When B4-type AlN with 16.7% of its cation sites occupied by Y, columnar dopant ordering along the c axis (stress-free, Al40Y8N48 cell, single domain) is calculated with LDA (remark: not checked against measurements), the piezoelectric constant e33 is 1.88 C/m², the piezoelectric constant e31 is -0.74 C/m², the piezoelectric constant e15 is -0.43 C/m² and the piezoelectric constant e31,f of a clamped film is -1.45 C/m².

When substitutional manganese in molybdenum is calculated with RPBE (remark: a doubtful electronic state), the local moment on the solute is 2.8 μB and the change in the total moment from the defect is 2.7 μB.

We ran r2SCAN+rVV10 on the band of the antisymmetric N-H stretch of hydrogen-bonded NH3 bonded to Al (3 modes per cell) on AlN(0001) with NH3 on one quarter of the topmost Al atoms and NH2 on all the others (1.0 nm² cell) (remark: the slab has an unscreened polarization field; rough for a hydrogen-bonded group) and found that its anharmonic wavenumber (Morse estimate) is 3125 cm-1.

When an oxygen interstitial defect in gallium mononitride (charge -1, spin 1/2, about Cs symmetry, nucleus: Ga with 4 N at 1.94 to 2.01 Å and 1 O at 2.11 Å, 1.94 Å from the atom with the most spin, mean of 2 alike) is calculated with PBEsol on HSE06 geometries (remark: this charge is never the stable one), the quadrupole coupling eQVzz/h of ⁶⁹Ga is -20.8 MHz and the net spin on the atom (in its Voronoi cell) is -0.003 electrons.

When an In atom (bonded to 3 Br) of gaseous indium tribromide (InBr3) (isolated molecule) is calculated with RPBE ΔSCF on r2SCAN+rVV10 geometries (remark: its lab check passed, but lacked some of these elements), the core-level In 3d5/2 binding-energy shift (relative to In bonded to 3 C in gaseous InMe3) is 2.26 eV.

We ran rev-vdW-DF2 on the CH3CH2CH2* → CH3CH2CH* + H* step on ruthenium/silicon-terminated CsCl-type RuSi(110) (remark: not checked against measurements) and found that its reaction energy (each species adsorbed separately) is 0.39 eV.

We ran PBE0-D3(BJ)//ωB97X-D3(BJ) on the gas-phase dissociation AlCl(NHtBu) → AlCl + NHtBu (remark: not checked against measurements) and found that its bond dissociation energy at 0 K is 2.27 eV.

When the reaction Al* + ZrCl4(g) → [1 Zr in Al's place, with 1 Cl adsorbed]* + AlCl3(g) at a top Al atom (originally bonded to 3 O) on bare a-Al2O3 (1.11 nm² cell) is calculated with r2SCAN+rVV10 (remark: not checked against measurements; one patch of a glass that a learned potential made), the reaction energy of the conversion is -0.05 eV.

We ran transition-state theory on rev-vdW-DF2//r2SCAN+rVV10 on (cyclopentadienyl)tris(dimethylamido)hafnium adsorbed on a full inhibitor layer of bis(dimethylamino)dimethylsilane (bound by SiMe2(NMe2)2 + H* → SiC4H12N* + C2H7N; 1.7 per nm²) on amorphous HfO2 with 6.7 OH/nm² (1.19 nm² cell, gas at 10 Pa) (remark: not checked against measurements; one patch of a glass that a learned potential made; with estimated vibrations) and found that its log10 of the equilibrium fractional coverage by the intact molecule, ignoring reactions (250 °C) is -10.3.

We ran optB88-vdW//r2SCAN+rVV10 on the reaction O-H* + Ru(tmm)(CO)3 → O-Ru(CO)3(tmm·H)* (Ru(tmm)(CO)3 = tricarbonyl(trimethylenemethane)ruthenium) at a full inhibitor layer of butyltrihydroxysilane (bound by Si(nBu)(OH)3 + H* → SiC4H11O2* + H2O; 2.8 per nm²) on amorphous SiO2 with 4.1 OH per nm² (1.45 nm² cell) (remark: not checked against measurements; one patch of a glass that a learned potential made; the slab has a lower form) and found that its reaction energy (from the separated reactants to the adsorbed products) is -0.44 eV.

When an O atom (bonded to 2 In, 1 Ga and 1 Zn at 1.93 to 2.18 Å) in amorphous In-Ga-Zn-O (In:Ga:Zn = 4:2:3) (defect-free, quenched sample 1) is calculated with r2SCAN with semicore states (remark: such values missed their lab check; a learned potential made the glass), the quadrupole coupling C_Q of ¹⁷O is 2.67 MHz.

We ran rev-vdW-DF2 on substitutional Ge at a site 4.6 Å below the Pt(111) surface and found that its height of Ge above the clean surface's top atoms is -4.53 Å, its displacement of Ge from the lattice site is 0.05 Å, its distance from Ge to the nearest Pt is 2.71 Å, its Bader charge of Ge is 0.81 e and its largest displacement of a host atom is 0.04 Å.

When N/C54-TiSi2(131) (atomic adlayer, Si/Ti-terminated surface, a < b < c) (1.11 nm² cell) is calculated with harmonic free energies on rev-vdW-DF2 (remark: not checked against measurements; rough, and ignores reactions; a lower bound, as no denser layer was counted), the equilibrium coverage (200 °C, under 10 Pa of N2) is 16.3 per nm², the equilibrium coverage (300 °C, under 10 Pa of N2) is 16.3 per nm² and the equilibrium coverage (400 °C, under 10 Pa of N2) is 16.3 per nm².

We ran CCSD(T)//ωB97X-D3(BJ) on the gas-phase dissociative ionization e⁻ + Rh(PH3) → Rh⁺ + PH3 + 2 e⁻ (remark: not checked against measurements; an atom's spin-orbit lowering may be too small) and found that its thermochemical threshold energy at 0 K is 9.27 eV.

We ran r2SCAN on HSE06 geometries on a vacancy–hydrogen defect pair (V_N–H_i) in hexagonal boron nitride (at the measured lattice, charge -1, spin 1/2, about Cs symmetry, nucleus: N with 3 B at 1.44 to 1.45 Å, 3.28 Å from the atom with the most spin, mean of 2 alike) and found that its quadrupole coupling eQVzz/h of ¹⁴N is -0.12 MHz and its net spin on the atom (in its Voronoi cell) is 0.011 electrons.

We ran r²SCAN on the 90° Shockley partial in GaSb (space group F-43m) (Burgers vector 1/6⟨112⟩, line along ⟨110⟩, glide plane (111), core structure: glide set, with the double-period reconstruction, dipole array with cores 21 Å apart) (remark: not checked against measurements) and found that its core energy (core radius b, mean of the Ga and Sb cores) is 0.105 eV/Å, its line energy (core, elastic and stacking fault parts, mean of the Ga and Sb cores) is 0.424 eV/Å, its prelogarithmic elastic factor is 0.142 eV/Å and its excess volume per unit length (mean of the Ga and Sb cores) is 0.7 Å³/Å.

We ran rev-vdW-DF2//r2SCAN+rVV10 on the reaction O-[C4H12NSi]* + MoO2Cl2 → O-MoO2Cl* + [C4H12NSi]Cl at a full inhibitor layer of bis(dimethylamino)dimethylsilane (bound by SiMe2(NMe2)2 + H* → SiC4H12N* + C2H7N; 3.1 per nm²), less one molecule per cell, on amorphous Ta2O5 with 4.7 OH/nm² (1.27 nm² cell) (remark: not checked against measurements; one patch of a glass that a learned potential made; the slab has a lower form) and found that its transition-state energy (relative to the separated reactants) is 1.10 eV, its activation barrier (from the adsorbed state) is 1.50 eV, its reaction energy (from the separated reactants to the adsorbed products) is 0.06 eV and its reaction energy (from the separated reactants to the separated products) is -0.10 eV.

We ran harmonic transition-state theory on rev-vdW-DF2 on Cl atom transfer from adsorbed SiCl3I to the Si-terminated Mo3Si(110) surface, leaving SiCl2I* (remark: this method missed its lab check on barriers; DFT didn't follow the whole path) and found that its log10 of the backward rate constant in s⁻¹ (300 °C, per site at unit coverages) is -0.3 and its log10 of the reaction probability per collision from the gas (300 °C) is 0.0.

When wurtzite AlN with B on 4.17% of the cation sites and Lu on 4.17% of the cation sites (stress-free, one quasi-random Al44B2Lu2N48 cell) is calculated with LDA (remark: the same calculation in r2SCAN+rVV10 missed its lab check), the optical permittivity perpendicular to c is 4.64 and the optical permittivity along c is 4.83.

When I atom transfer from adsorbed NiI2 to the Si-terminated NiSi2(111) surface, leaving NiI* is calculated with rev-vdW-DF2, the Ni-I distance in the transition state (breaking bond) is 3.33 Å, the magnitude of the transition state's imaginary frequency (rigid slab) is 79 cm-1, the net Bader charge on the adsorbate in the transition state is -0.74 e and the zero-point correction to the forward barrier is -0.01 eV.

We ran HSE06 on r2SCAN geometries on an O atom (bonded to 4 In; 2.97 Å from the defect) at an O vacancy (charge 0; the missing O was bonded to 1 In and 2 Ga; nearest metals Ga at 2.0 Å, In at 2.0 Å, Ga at 2.7 Å, Ga at 3.2 Å and In at 3.5 Å) in amorphous In-Ga oxide (In:Ga = 3:1) (remark: such values missed their lab check; a learned potential made the glass) and found that its quadrupole coupling C_Q of ¹⁷O is 3.30 MHz.

We ran HSE on interstitial nickel within the layer of free-standing single-layer 2H-WS2 (remark: the same atoms are lower as another defect; such sites, shapes and spins missed their lab check) and found that its net spin moment (charge +1) is 1 μB, its distance from the Ni atom to its nearest neighbour, W (charge +1) is 2.01 Å, its Bader charge of the Ni atom (charge +1) is -0.11 e, its net spin moment (charge 0) is 0.0 μB, its distance from the Ni atom to its nearest neighbour, W (charge 0) is 2.01 Å and its Bader charge of the Ni atom (charge 0) is -0.12 e.

When cleavage of adsorbed SiH into coadsorbed H and Si on an Rh(211) surface with a preexisting Si coverage of 20.6 nm⁻² (1.07 nm² cell) is calculated with rev-vdW-DF2 (remark: this method missed its lab check on clean surfaces' barriers; the surface itself rearranges; the layer rearranges into a lower form than its reference; an adsorbed state may be short-lived; the layer has a lower arrangement that the search missed; the barrier may be too high, as the path starts above the reactants' lowest state; counts from the reactant's rearranged layer; the top may be too high, as its layer is in a higher form than the reactant's; a lower path, on which other bonds change too, may exist), the reverse activation barrier from the separately adsorbed products is 1.03 eV.

We ran r²SCAN on an In atom (bonded to 5 O at 2.05 to 2.31 Å) (the higher in coupling of 2 such) in amorphous In-Ga-Zn-O (In:Ga:Zn = 3:1:1) (defect-free, quenched sample 2) (remark: such values missed their lab check, which had only other elements; a learned potential made the glass) and found that its quadrupole coupling C_Q of ¹¹⁵In is -161 MHz and its field-gradient asymmetry η is 0.86.